According to DFT-r2SCAN, rhombohedral RhO3 [No. 167] has a net moment of 0.00 μB per atom.
At the r²SCAN+rVV10 level, RbFeZnAs2 [Cmme] shows a net moment of 0.00 μB per atom.
According to DFT-r2SCAN, rutile WO2 [No. 136] has a net moment of 0.00 μB per atom.
According to r²SCAN+rVV10, FeSbS [P21/c] has a net moment of 0.00 μB per atom.
At the r²SCAN+rVV10 level, monoclinic C5H11N [No. 14] shows a net moment of 0.00 μB per atom.
At the r²SCAN+rVV10 level, monoclinic La2I5 [No. 11] shows a net moment of 0.14 μB per atom.
According to r²SCAN+rVV10, trigonal Pm3Ac2S4 [No. 164] (remark: 4f moments left out) has a net moment of 0.00 μB per atom.
At the DFT-r2SCAN level, Sr2GeTcO6 [P2/c] shows a net moment of 0.00 μB per atom.
According to DFT-r2SCAN, tetragonal Fe3Rh [No. 123] has a net moment of 2.41 μB per atom. In the lab, Fe0.75Rh0.25 (alloy) shows a saturation moment per atom of 2.39 μB (0 K).
According to DFT-r2SCAN, monoclinic LiAl(CN2)2 [No. 12] has a net moment of 0.00 μB per atom.
According to DFT-r2SCAN, orthorhombic Na2VTeO6 [No. 46] has a net moment of 0.00 μB per atom.
According to DFT-r2SCAN, Mn2CoAs2 [Ibam] has a net moment of 1.41 μB per atom.
According to DFT-HSE06, PbSb2O6 [P-31m] has a net moment of 0.00 μB per atom.
According to DFT-r2SCAN, trigonal CsCoFeO4 [No. 149] has a net moment of 0.00 μB per atom.
At the DFT-r2SCAN level, hexagonal CoTiNb2S6 [No. 182] shows a net moment of 0.14 μB per atom.
According to r²SCAN+rVV10, hexagonal TiNiAs [No. 189] has a net moment of 0.00 μB per atom.